Simulation summary

cubic SRO [Pm-3m], neutral missing O atom
functional: r²SCAN with the RPA's correction
O vacancy formation energy with RPA correction: 3.00 eV

thortveitite-type scandium pyrogermanate, neutral missing O atom
functional: r²SCAN with the RPA's correction
O vacancy formation energy with RPA correction: 3.12 eV